DFT results

DFT-r2SCAN run on Ba₆Sc₂W₃O₁₈ in R3̄m, no. 166, 300 K finished: cubic anharmonicity of the forces at classical thermal amplitudes as a percentage of the harmonic term = 16, four-phonon percentage of the total scattering rate of heat-carrying phonons = 7, percentage contribution of tunneling to thermal conductivity = 14
DFT-r2SCAN run on LiAsO₃ in C2/c, no. 15, 300 K finished: cubic anharmonicity of the forces at classical thermal amplitudes as a percentage of the harmonic term = 16, four-phonon percentage of the total scattering rate of heat-carrying phonons = 22, percentage contribution of tunneling to thermal conductivity = 28
DFT-r2SCAN run on Ba₃SrSi₂ in Pmc2₁, no. 26, 300 K finished: cubic anharmonicity of the forces at classical thermal amplitudes as a percentage of the harmonic term = 19, four-phonon percentage of the total scattering rate of heat-carrying phonons = 9, percentage contribution of tunneling to thermal conductivity = 15
r2SCAN+rVV10 run on BaAl₂S₄ in I422, no. 97, 600 K finished: cubic anharmonicity of the forces at classical thermal amplitudes as a percentage of the harmonic term = 24, four-phonon percentage of the total scattering rate of heat-carrying phonons = 14, percentage contribution of tunneling to thermal conductivity = 7